Calculations on TaNO (C2/m) (-0.5% uniaxial strain along [010]) with rev-vdW-DF2 yield a hole effective mass (harmonic mean over directions) of 1.113 m_e.
With DFT (LDA), we obtain for AuCu2Cl3 (P3m1, No. 156) (remark: doubtful: the gap is so narrow that the bands may be inverted) a hole effective mass (harmonic mean over directions) of 0.894 m_e.
With PBE+D3(BJ), we obtain for Ga5PAs3Sb (Cm, No. 8) (remark: doubtful: the gap is so narrow that the bands may be inverted) a hole effective mass (harmonic mean over directions) of 0.050 m_e.
Calculations on ordered Si2.5Ge0.5N4 (Pm, No. 6) (-0.75% strain applied along the [100] axis) with GFN1-xTB (tight binding) yield a hole effective mass (harmonic mean over directions) of 1.682 m_e.
With r2SCAN+rVV10, we obtain for Ga5InN6 (P3m1, No. 156) (under biaxial strain of -0.5% in the (0001) plane) a hole effective mass (harmonic mean over directions) of 0.601 m_e, an elastic strain energy of 0.750 meV per atom and an average in-plane normal stress (+ tensile, − compressive) of -2.031 GPa.
Calculations on ZnSnO3 (R32, No. 155) (at 7.5 GPa) with DFT (PBEsol) yield a hole effective mass (harmonic mean over directions) of 1.619 m_e.
With DFT (r2SCAN), we obtain for Mg4Ta2S9 (P-3c1, No. 165) a hole effective mass (harmonic mean over directions) of 0.614 m_e.
Calculations on In2GaAlS6 (Cm, No. 8) with DFT (LDA) yield a hole effective mass (harmonic mean over directions) of 0.827 m_e.